Simulation summary

Task: estimate the r2SCAN meta-GGA result for a (1 1 0)-oriented surface of CaMg₂Y₃ in No. 123 (thickness t = 5.3 Å).
Answer: density of states within about 0.2 eV of the Fermi energy 1.137 states/eV per atom